DFT results

## InCuC₂O₆ (R3̄), +2.25% equibiaxial strain in (0001)
SevenNet-l3i5 (machine-learned potential) results
energy relative to the unstrained structure: 6.492 meV atom⁻¹
direction-averaged in-plane stress σ_ip (positive for tension): 4.232 GPa